{"compound": "amorphous In-Ga oxide (In:Ga = 3:1)", "system": "In atom (with a share of the trapped electrons; neighbours O at 2.07, 2.14 and 2.15 Å; nearest metal In at 2.87 Å; 1.81 Å from the defect) at an O vacancy (charge 0; the missing O was bonded to 4 In; nearest metals In at 1.8 Å, In at 2.2 Å, In at 2.3 Å, In at 2.4 Å and Ga at 3.6 Å)", "method": "LAK on r2SCAN geometries", "remark": "such values missed their lab check, which had only other elements; a learned potential made the glass", "¹¹⁵In quadrupolar coupling constant C_Q [MHz]": 247, "asymmetry η_Q of the quadrupole coupling tensor": 0.20}
{"compound": "a-InGaZnO (In:Ga:Zn = 3:1:2)", "system": "In atom (bonded to 5 O at 2.08 to 2.19 Å), defect-free, melt-quenched sample 6", "method": "HSE06 on r2SCAN geometries", "remark": "such values missed their lab check, which had only other elements; a learned potential made the glass", "¹¹⁵In quadrupolar coupling constant C_Q [MHz]": 131}
{"compound": "a-InGaZnO (In:Ga:Zn = 2:1:1)", "system": "In atom (bonded to 6 O; 3.91 Å from the defect) at an O vacancy (charge 0; the missing O was bonded to 1 In, 1 Ga and 1 Zn; nearest metals Ga at 1.4 Å, In at 1.8 Å, Zn at 2.0 Å, In at 3.6 Å and In at 3.8 Å)", "method": "HSE06 on r2SCAN geometries", "remark": "such values missed their lab check, which had only other elements; a learned potential made the glass", "¹¹⁵In quadrupolar coupling constant C_Q [MHz]": -113}
{"compound": "a-InGaZnO (In:Ga:Zn = 4:1:1)", "system": "In atom (bonded to 5 O at 2.04 to 2.24 Å), defect-free, melt-quenched sample 3", "method": "LAK on r2SCAN geometries", "remark": "such values missed their lab check, which had only other elements; a learned potential made the glass", "¹¹⁵In quadrupolar coupling constant C_Q [MHz]": 222}